Computed values

A Si dangling bond (backed by three Si, a centre of the Pb family) near the interface of SiO2 on (110)-oriented Si (0.7 Å into the Si from interface 2, total charge 0, reaction: Si• + H2 → Si-H + H) was studied in DFT (r2SCAN) (remark: one path at one site in one model; the same calculation in HSE06 missed its lab check), where its ΔE_rxn (separated reactants → separated products) equals 1.29 eV.

Within RPBE, diffusion of the Ru self-interstitial along the coincidence interface of RuAl(110) with N-terminated TiN(111) (near-coincidence 13:21 cell, rotated through 11.3°, TiN layer under 1.7% and -1.2% in-plane strain) (remark: the same calculation in r2SCAN missed its lab check; an idealized interface; metastable, as the host can rebuild around the defect) is found to have an energy barrier to migration along [001] of 1.37 eV, an energy barrier to migration along [1-10] of 1.37 eV, a lowest-direction migration energy relative to bulk of 1.30 eV and a migration barrier in the easiest direction minus the bulk's, plus the segregation energy of -0.14 eV.

Within ωB97M-V//ωB97X-D3(BJ), the MoO2ClF···TiCl3F product complex formed by gas-phase ligand exchange between MoO2F2 and TiCl4 (2S+1 = 1) (remark: not checked against measurements) is found to have an enthalpy change from the free reactants at 298 K of -29.9 kJ/mol.

dissociation of adsorbed AlClI into AlI* and Cl* on Al-terminated ZrAl3(110) (D0₂₃ structure) was studied in harmonic transition-state theory on r2SCAN+rVV10//rev-vdW-DF2 (remark: the same calculation in rev-vdW-DF2 missed its lab check on barriers), where its log10 of the forward rate constant in s⁻¹ at 200 °C equals 8.7, its log10 of the forward rate constant in s⁻¹ at 300 °C equals 9.4, its log10 of the forward rate constant in s⁻¹ at 400 °C equals 9.9 and its log10 of the reverse rate coefficient in s⁻¹ per surface site at 300 °C, for unit coverages of the reacting species equals 10.2.